Calculations on intact adsorbed acetone on (111) surface of iridium with 25% of its fcc hollows occupied by oxygen in a 2×2 superstructure (coverage 0.98 per nm²) with r2SCAN on r2SCAN+rVV10 geometries yield a post-adsorption work function φ of 4.20 eV.
With r2SCAN on r2SCAN+rVV10 geometries, we obtain for intact adsorbed SiMe3(NHSiMe3) on clean (110) surface of molybdenum (coverage 0.89 per nm²) a post-adsorption work function φ of 3.27 eV.
With r2SCAN on r2SCAN+rVV10 geometries, we obtain for intact adsorbed H2S on bare CoSi2(111), ending in a Si-Co-Si trilayer (coverage 0.91 per nm²) (remark: at best metastable, as a reacted form is lower) a post-adsorption work function φ of 4.71 eV.
With r2SCAN on r2SCAN+rVV10 geometries, we obtain for reacted butanal (turned into C4H9O2 (with OH from the slab, on Ti)) on TiN(111) with a complete O monolayer at the would-be N positions and 1/3 ML of H bound to O (coverage 1.08 per nm²) (remark: an idealized termination; other products may be lower) a post-adsorption work function φ of 3.83 eV.
Calculations on intact adsorbed BuNH2 on bare Ru(0001) (coverage 0.99 per nm²) with r2SCAN on r2SCAN+rVV10 geometries yield a post-adsorption work function φ of 3.79 eV.
With r2SCAN on r2SCAN+rVV10 geometries, we obtain for intact adsorbed AlMe2F on clean (111) surface of copper (coverage 1.14 per nm²) a post-adsorption work function φ of 4.83 eV.
Calculations on reacted BCl3 (split into BCl2 (on Rh) and Cl (on Rh)) on clean (111) surface of rhodium (coverage 1.01 per nm²) with r2SCAN on r2SCAN+rVV10 geometries (remark: other products may be lower) yield a post-adsorption work function φ of 5.11 eV.
Calculations on intact adsorbed NF3 on clean NiSi(010) (Pnma setting, b the shortest axis) (coverage 0.89 per nm²) with r2SCAN on r2SCAN+rVV10 geometries (remark: the thin slab distorts; the surface is metastable, as it has a lower form; at best metastable, as a reacted form is lower) yield a post-adsorption work function φ of 4.57 eV.